formula, space group, functional, net magnetic moment [μB per atom]
monoclinic LiMn3O2F3, "C2, #5", r2SCAN+U, 0.0